DFT results

DFT-LDA gives CoVO$_4$ [Cmmm, No. 65] a density of states within about 0.2 eV of the Fermi level of 0.498 states/eV per atom. B3LYP gives rock-salt PbSe [Fm-3m] a calculated band gap of 1.0 eV. Experimentally, it has a band gap of 0.26 eV (halite, 298 K). PET-OMat-S (machine-learned potential) gives Hf$_2$Nb$_3$ [Fmmm, No. 69] (+1.5% biaxial strain parallel to (100)) an energy relative to the unstrained cell of 3.094 meV/atom and a mean in-plane stress, positive in tension of 1.655 GPa. DFT (PBE) gives RuCoNi2 [F-43m] a volume of 12 Å³ per atom. GFN1-xTB (tight binding) predicts that Ti3V2CN4 [R-3m] (+1.2% uniaxial strain along [11-20]) has an energy relative to the unstrained cell of 1.254 meV/atom and a uniaxial stress, positive in tension of 3.447 GPa. DFT (PBEsol) predicts that MnFe$_2$Co$_4$Ni$_5$ [Pmmm, No. 47] (at p = 4 GPa) has a volume of 10 Å³ per atom. DFT (PBE) predicts that CoNiSi [F-43m, No. 216] (using the PtNiSi cell parameters) has a magnetic moment of 0.6 μB per atom. TPSS predicts that calcite-type indium borate [R-3c, No. 167] (remark: doubtful: it includes the strain energy of another functional's geometry) has a formation energy of -2.1 eV per atom.